Calculated properties

CuLaY [Cmcm]
functional: DFT (PBEsol)
θD from elastic constants: 188.0 K

AlBAsSb [Pmm2]
functional: PET-MAD-S 1.6 (machine-learned potential)
θD from elastic constants: 387.4 K

Pb2Li2Se3 [C2/m]
functional: PET-OMAD-S (machine-learned potential)
θD from elastic constants: 166.4 K

ordered In0.6Al0.4P0.4As0.6 [R3m]
functional: B3LYP
θD from elastic constants: 322.6 K

TlMgSbCl6 [P312]
functional: rVV10+SOC
remark: doubtful: it relaxed to a cell whose proportions differ from the given one's by over 8%
θD from elastic constants: 146.9 K

Al3P2As [Imm2]
functional: PET-MAD-S 1.6 (machine-learned potential)
θD from elastic constants: 475.6 K

SrBa2O3 [Immm]
functional: DFT (PBEsol)
θD from elastic constants: 331.1 K

BeLi2SiSe4 [I-4]
functional: DFT (PBEsol)
θD from elastic constants: 280.5 K

YLa3S6 [P3m1]
functional: DFT (PBEsol)
θD from elastic constants: 239.2 K

AlFe2Zr2 [Immm]
functional: HSE12
θD from elastic constants: 379.6 K

SrAuP [P-6m2]
functional: r2SCAN meta-GGA
θD from elastic constants: 265.9 K

PtSrAs2 [P2/m]
functional: DFT (PBEsol)
θD from elastic constants: 230.0 K